Compound & Symmetry & Method & Bulk modulus B_0 [GPa] \\
\hline
CuMnC2O6 & P21/c & r2SCAN+U & 108 \\